| formula | system | functional | remark | forward-switching intrinsic Ec, from the steepest gradient of the energy–polarization path [MV/cm] | ideal coercive field from the steepest point of the switching energy profile, backward [MV/cm] |
|---|---|---|---|---|---|
| polar Pca2₁ phase of ZrO2 with 6.25 cat.% Sc and compensating vacancies on 1.56% of O sites | Zr30Sc2O63 SQS (one configuration), (111) film strained biaxially by 0%, collective polarization reversal, anions crossing the cation planes, Pbcm-mediated | DFT (PBEsol) | the same calculation in r2SCAN+rVV10 missed its lab check; real films switch at far lower fields | 15.4 | 15.0 |
| Al-doped, O-deficient Pca2_1 Hf0.5Zr0.5O2 with Al on 6.25% of cation sites and O vacancies on 1.56% (charge-compensating) plus 3.12% (uncompensated) of the O sites | zero stress, single Hf15Zr15Al2O61 SQS, homogeneous polarization switching via Pbcm, O ions crossing the cation planes | DFT (PBEsol) | the same calculation in r2SCAN+rVV10 missed its lab check; real films switch at far lower fields | 18.0 | 14.0 |
| charge-compensated W-doped polar orthorhombic Hf0.5Zr0.5O2 (Pca2_1) with W on 6.25% and vacancies on 3.12% of the cation sites | zero stress, single Zr15Hf14W2O64 SQS, homogeneous polarization switching via Pbcm, O ions crossing the cation planes | DFT (LDA) | the same calculation in r2SCAN+rVV10 missed its lab check; real films switch at far lower fields | 17.9 | 21.0 |
| Pca2_1 ZrO2:(Al,Sc) with 3.12% Al and 3.12% Sc on the cation sublattice and 1.56% charge-compensating V_O on the O sublattice | zero stress, single Zr30AlScO63 SQS, homogeneous polarization switching via Pbcm, O ions crossing the cation planes | r2SCAN+rVV10 | this method missed its lab check; real films switch at far lower fields | 13.0 | 13.2 |
| wurtzite AlN | (0001) film at -3% biaxial strain, uniform polarization reversal through the layered hexagonal structure | DFT (r2SCAN) | the same calculation in r2SCAN+rVV10 missed its lab check; real films switch at far lower fields | 53.9 | 54.0 |
| polar Pca2₁ phase of HfO2 with 6.25 cat.% Er and compensating vacancies on 1.56% of O sites | 0 GPa, one Hf30Er2O63 quasirandom supercell, spatially uniform +P to −P switching, tetragonal pathway | r2SCAN+rVV10 | this method missed its lab check; the tetragonal structure is distorted; real films switch at far lower fields | 16.9 | 13.2 |
| Ti-substituted Pca2₁ HfO2, 6.25% of cation sites | biaxially strained (0%) (111) film, single Hf30Ti2O64 SQS, coherent polarization reversal through the tetragonal structure | DFT (r2SCAN) | the same calculation in r2SCAN+rVV10 missed its lab check; the tetragonal structure is distorted; real films switch at far lower fields | 16.5 | 16.8 |
| wurtzite Al0.83Sc0.17N with La on 12.5% of the cation sites | stress-free, one quasi-random Al34Sc8La6N48 cell, uniform polarization reversal through the layered hexagonal structure | DFT (LDA) | the same calculation in r2SCAN+rVV10 missed its lab check; real films switch at far lower fields | 20.6 | 25.1 |
| wz-AlN with Sc on 25% of all cation sites, added plane by plane to adjacent (0001) layers | Al36Sc12N48 cell at zero stress, uniform ferroelectric switching through the h-BN-like structure | DFT (r2SCAN) | the same calculation in r2SCAN+rVV10 missed its lab check; real films switch at far lower fields | 24.9 | 25.1 |
| polar Pca2₁ phase of Hf0.5Zr0.5O2 with 18.8 cat.% Ga and compensating vacancies on 4.69% of O sites | zero stress, single Hf13Zr13Ga6O61 SQS, homogeneous polarization switching via Pbcm, O ions crossing the cation planes | DFT (r2SCAN) | the same calculation in r2SCAN+rVV10 missed its lab check; real films switch at far lower fields | 18.1 | 18.9 |
| polar orthorhombic (Pca21) Hf0.5Zr0.5O2 with Al on 6.25% of the cation sites, Ge on 3.12% of the cation sites and compensating vacancies on 1.56% of the O sites | stress-free, one quasi-random Zr15Hf14Al2GeO63 cell, uniform polarization reversal with oxygen crossing the cation planes, through Pbcm | DFT (PBEsol) | the same calculation in r2SCAN+rVV10 missed its lab check; real films switch at far lower fields | 18.2 | 16.0 |
| polar Pca2₁ phase of ZrO2 with 12.5 cat.% Sb and compensating vacancies on 3.12% of O sites | 0 GPa, one Zr28Sb4O62 quasirandom supercell, spatially uniform +P to −P switching, tetragonal pathway | DFT (r2SCAN) | the same calculation in r2SCAN+rVV10 missed its lab check; probably an upper bound; real films switch at far lower fields | 11.8 | 4.3 |
| polar Pca2₁ phase of HfO2 with 12.5 cat.% Al and compensating vacancies on 3.12% of O sites, the Al filling adjacent cation planes perpendicular to b in turn | uniform P → −P switching, polar ↔ spacer layer conversion, unstressed Hf28Al4O62 cell | DFT (PBEsol) | the same calculation in r2SCAN+rVV10 missed its lab check; includes an atom's hop to another site; another path to the same state is lower; real films switch at far lower fields | 12.5 | 11.6 |
| polar Pca2₁ phase of HfO2 with 3.12 cat.% Be and compensating vacancies on 1.56% of O sites | zero stress, single Hf31BeO63 SQS, homogeneous polarization switching via Pbcm, O ions crossing the cation planes | DFT (LDA) | the same calculation in r2SCAN+rVV10 missed its lab check; real films switch at far lower fields | 25.9 | 17.3 |
| polar orthorhombic (Pca21) HfO2 with La on 3.12% of the cation sites and F on 1.56% of the anion sites | 0 GPa, one Hf31LaO63F quasirandom supercell, spatially uniform +P to −P switching, tetragonal pathway | DFT (r2SCAN) | the same calculation in r2SCAN+rVV10 missed its lab check; the tetragonal structure is distorted; real films switch at far lower fields | 19.7 | 19.0 |
| polar orthorhombic HfO2 (S.G. 29, Pca21), 1.56% O site vacancies, uncompensated | (111) film at 0% biaxial strain, Hf32O63 cell, uniform polarization reversal with the polar and spacer layers swapping roles | DFT (LDA) | the same calculation in r2SCAN+rVV10 missed its lab check; another path to the same state is lower; real films switch at far lower fields | 19.3 | 17.2 |
| polar Pca2₁ phase of ZrO2 with 3.12 cat.% Sr and compensating vacancies on 1.56% of O sites | Zr31SrO63 SQS (one configuration), (111) film strained biaxially by -1%, collective polarization reversal, anions crossing the cation planes, Pbcm-mediated | r2SCAN+rVV10 | this method missed its lab check; real films switch at far lower fields | 15.1 | 14.5 |
| (Ca, Ge)-codoped w-GaN with Ca on 16.7% and Ge on 16.7% of cation sites | unstressed, one Ga32Ca8Ge8N48 SQS, uniform polarity inversion across the flat-layer hexagonal state | r2SCAN+rVV10 | this method missed its lab check; real films switch at far lower fields | 38.6 | 39.8 |
| polar Pca2₁ phase of HfO2 with 6.25 cat.% Al and compensating vacancies on 1.56% of O sites | biaxially strained (+1%) (111) film, single Hf30Al2O63 SQS, coherent polarization reversal through the tetragonal structure | DFT (LDA) | the same calculation in r2SCAN+rVV10 missed its lab check; the tetragonal structure is distorted; real films switch at far lower fields | 12.1 | 7.8 |
| wurtzite ZnO | (0001) film at +2% biaxial strain, uniform polarization reversal through the layered hexagonal structure | DFT (r2SCAN) | the same calculation in r2SCAN+rVV10 missed its lab check; real films switch at far lower fields | 19.0 | 19.2 |
| wurtzite Ga0.75Sc0.25N with 4.17% Y on the cation sublattice | unstressed, one Ga34Sc12Y2N48 SQS, uniform polarity inversion across the flat-layer hexagonal state | DFT (LDA) | the same calculation in r2SCAN+rVV10 missed its lab check; real films switch at far lower fields | 22.0 | 21.8 |
| polar Pca2₁ HfO2 with cation-site fractions of 12.5% La and 12.5% Ta | zero stress, single Hf24La4Ta4O64 SQS cell, homogeneous polarization switching with polar and spacer layers interchanged | DFT (PBEsol) | the same calculation in r2SCAN+rVV10 missed its lab check; the polar phase is strongly distorted; real films switch at far lower fields | 6.1 | 8.0 |
| polar Pca2₁ phase of Hf0.5Zr0.5O2 with 3.12 cat.% Ca and compensating vacancies on 1.56% of O sites | film orientation (001), biaxial strain -2%, one Zr16Hf15CaO63 SQS, switching path: uniform, polar ↔ spacer layer swap | DFT (PBEsol) | the same calculation in r2SCAN+rVV10 missed its lab check; real films switch at far lower fields | 10.3 | 9.6 |
| polar orthorhombic HfO2 (S.G. 29, Pca21), 4.69% O site vacancies, uncompensated | zero stress, Hf32O61 supercell, homogeneous switching via Pbcm with O atoms crossing the cation planes | DFT (r2SCAN) | the same calculation in r2SCAN+rVV10 missed its lab check; real films switch at far lower fields | 16.2 | 16.3 |